First-principles data

rock-salt HfN (Fm-3m), O substituting for N, 1 in 16 by RPBE → density of states within about 0.4 eV of the Fermi energy 0.291 states/eV per atom
GeSi4C4Sn (No. 160) by r²SCAN → density of states within about 0.4 eV of the Fermi energy 0.116 states/eV per atom
MoSiO4 (No. 65) by PBEsol (remark: doubtful: the cell's symmetry or starting geometry may have kept it from a lower structure) → density of states within about 0.4 eV of the Fermi energy 0.334 states/eV per atom
CuAu3Ag2Sn2 (No. 224) by optB88-vdW → density of states within about 0.4 eV of the Fermi energy 0.236 states/eV per atom
NbW2Mo2 (No. 107) by LDA → density of states within about 0.4 eV of the Fermi energy 0.462 states/eV per atom
W4MoN5 (Amm2), S substituting for N (site 3 of 5), 10% S by PBEsol → density of states within about 0.4 eV of the Fermi energy 0.470 states/eV per atom
CuGaS2 (No. 166), neutral Vac_Cu, 28-site supercell by LDA → density of states within about 0.4 eV of the Fermi energy 0.409 states/eV per atom
TiNbC2 (No. 166), Ta_Nb, 1 of 7 replaced by rSCAN → density of states within about 0.4 eV of the Fermi energy 0.297 states/eV per atom
HfZr3CN3 (Amm2), Bi substituting for Hf, 1 in 4 by PBEsol → density of states within about 0.4 eV of the Fermi energy 0.279 states/eV per atom
HfTaN2 (P-6m2), neutral N vacancy, 36-atom cell by PBEsol → density of states within about 0.4 eV of the Fermi energy 0.354 states/eV per atom
Zr3MoC4 (No. 166), B_C (next to 3 Mo and 3 Zr), doped with 6.25% boron by PBEsol → density of states within about 0.4 eV of the Fermi energy 0.269 states/eV per atom
CoNi3Si2 (Pmc21), As substituting for Si (next to 4 Co and 6 Ni), 1 in 8 by LDA → density of states within about 0.4 eV of the Fermi energy 0.479 states/eV per atom
WVS4 (No. 187), neutral Va_S (next to 3 W), 24-site supercell by PBE+D3(BJ) → density of states within about 0.4 eV of the Fermi energy 0.332 states/eV per atom, spin polarization near the Fermi level -22.95 %, M_tot per cell 3.226 μ_B, largest local spin magnetic moment μ_spin 0.722 μ_B
TiTaAl4 (No. 38) by rSCAN → density of states within about 0.4 eV of the Fermi energy 0.403 states/eV per atom
TaMoN2 (No. 164), neutral Vac_Ta, 36-site supercell by PBEsol → density of states within about 0.4 eV of the Fermi energy 0.317 states/eV per atom
CuZn (No. 166), Ga_Zn, 1 of 16 replaced by vdW-DF2 → density of states within about 0.4 eV of the Fermi energy 0.252 states/eV per atom